Computed values

r2SCAN gives a Ga atom (bonded to 4 O; 3.06 Å from the defect) at an O vacancy (charge +2; the missing O was bonded to 1 Ga and 2 Zn; nearest metals Ga at 2.0 Å, Ga at 3.0 Å, Zn at 3.0 Å, Zn at 3.0 Å and Ga at 3.1 Å) in amorphous InGaZnO4 (cooled at 270 K/ps) (remark: not checked against measurements; a learned potential made the glass; includes a lasting rearrangement of the glass; without the cell's charged background, about 0.2 eV higher per unit of positive charge; with the core hole its sign may differ) a ΔEB(Ga 1s, initial state) with respect to the pristine-film Ga average of 0.73 eV and an initial-state contribution to the Ga 1s binding energy shift, referenced to the same atom with no defect present of 0.10 eV.

r2SCAN gives a Ga atom (bonded to 4 O; 2.93 Å from the defect) at an O vacancy (charge +2; the missing O was bonded to 1 In, 1 Ga and 2 Zn; nearest metals Zn at 2.0 Å, Zn at 2.3 Å, In at 2.6 Å, Ga at 2.9 Å and Ga at 3.2 Å) in a-In–Ga–Zn–O with cation ratio In:Ga:Zn = 5:1:3 (remark: not checked against measurements; a learned potential made the glass; includes a lasting rearrangement of the glass; without the cell's charged background, about 0.2 eV higher per unit of positive charge; with the core hole its sign may differ) a ΔEB(Ga 1s, initial state) with respect to the pristine-film Ga average of -0.12 eV and an initial-state contribution to the Ga 1s binding energy shift, referenced to the same atom with no defect present of -0.13 eV.

r2SCAN gives a Ga atom (neighbours O at 1.85, 1.89, 2.04 and 2.08 Å; H at 1.63 Å; nearest metal Ga at 3.00 Å; 1.63 Å from the defect) at an O vacancy holding one H (charge -1; as H on metal; the missing O was bonded to 2 In and 2 Ga; nearest metals Ga at 1.9 Å, Ga at 2.4 Å, In at 2.5 Å, In at 2.6 Å and In at 2.7 Å) in non-crystalline In-Ga oxide of metal composition In:Ga = 1:2 (remark: not checked against measurements; a learned potential made the glass; metals trap two of the electrons, and in HSE06 such forms are almost never as stable as charge +1; without the cell's charged background, about 0.2 eV higher per unit of positive charge; with the core hole its sign may differ) a ΔEB(Ga 1s, initial state) with respect to the pristine-film Ga average of 0.26 eV and an initial-state contribution to the Ga 1s binding energy shift, referenced to the same atom with no defect present of 0.13 eV.

r2SCAN gives a Ga atom (bonded to 5 O; 3.81 Å from the defect) at an O vacancy holding one H (charge +1; as H on metal; the missing O was bonded to 2 In and 1 Ga; nearest metals Ga at 1.9 Å, In at 2.0 Å, In at 2.1 Å, Ga at 3.4 Å and In at 3.6 Å) in non-crystalline In-Ga oxide of metal composition In:Ga = 2:1 (remark: not checked against measurements; a learned potential made the glass; without the cell's charged background, about 0.2 eV higher per unit of positive charge; with the core hole its sign may differ) a ΔEB(Ga 1s, initial state) with respect to the pristine-film Ga average of -0.25 eV and an initial-state contribution to the Ga 1s binding energy shift, referenced to the same atom with no defect present of -0.07 eV.

r2SCAN predicts that a Ga atom (bonded to 4 O; 3.53 Å from the defect) at interstitial H (charge -1; as H on metal; nearest metals Ga at 1.5 Å, Zn at 2.6 Å, Ga at 3.0 Å, Ga at 3.0 Å and Ga at 3.1 Å) in a-In–Ga–Zn–O with cation ratio In:Ga:Zn = 1:3:2 (remark: not checked against measurements; a learned potential made the glass; usually not the lowest form at this charge; without the cell's charged background, about 0.2 eV higher per unit of positive charge; with the core hole its sign may differ) has a ΔEB(Ga 1s, initial state) with respect to the pristine-film Ga average of 0.12 eV and an initial-state contribution to the Ga 1s binding energy shift, referenced to the same atom with no defect present of -0.23 eV.

r2SCAN gives a Ga atom (bonded to 4 O; 2.65 Å from the defect) at interstitial H (charge +1; as a hydroxyl; nearest metals Ga at 2.4 Å, Ga at 2.4 Å, Zn at 2.4 Å, Ga at 2.7 Å and Zn at 2.8 Å) in a-In–Ga–Zn–O with cation ratio In:Ga:Zn = 1:2:1 (remark: not checked against measurements; a learned potential made the glass; without the cell's charged background, about 0.2 eV higher per unit of positive charge; with the core hole its sign may differ) a ΔEB(Ga 1s, initial state) with respect to the pristine-film Ga average of -0.06 eV and an initial-state contribution to the Ga 1s binding energy shift, referenced to the same atom with no defect present of 0.12 eV.

r2SCAN predicts that a Ga atom (bonded to 4 O; 3.08 Å from the defect) at interstitial H (charge -1; as a hydroxyl; nearest metals Zn at 2.5 Å, In at 2.7 Å, In at 2.7 Å, In at 2.9 Å and Ga at 3.1 Å) in a-In–Ga–Zn–O with cation ratio In:Ga:Zn = 4:2:3 (remark: not checked against measurements; a learned potential made the glass; it may ionize in a larger cell; metals trap two of the electrons, and in HSE06 such forms are almost never as stable as charge +1; without the cell's charged background, about 0.2 eV higher per unit of positive charge; with the core hole its sign may differ) has a ΔEB(Ga 1s, initial state) with respect to the pristine-film Ga average of 0.13 eV and an initial-state contribution to the Ga 1s binding energy shift, referenced to the same atom with no defect present of 0.11 eV.

r2SCAN gives a Ga atom (with a share of the trapped electrons; neighbours O at 1.83, 1.93 and 2.08 Å; nearest metal In at 2.61 Å; 4.43 Å from the defect) at interstitial H (charge -1; as a hydroxyl; nearest metals Ga at 2.3 Å, In at 2.6 Å, In at 2.7 Å, Ga at 2.7 Å and In at 2.9 Å) in a-In–Ga–Zn–O with cation ratio In:Ga:Zn = 2:2:1 (remark: not checked against measurements; a learned potential made the glass; the structure isn't a minimum in HSE06; metals trap two of the electrons, and in HSE06 such forms are almost never as stable as charge +1; without the cell's charged background, about 0.2 eV higher per unit of positive charge; with the core hole its sign may differ) a ΔEB(Ga 1s, initial state) with respect to the pristine-film Ga average of 0.09 eV and an initial-state contribution to the Ga 1s binding energy shift, referenced to the same atom with no defect present of 0.08 eV.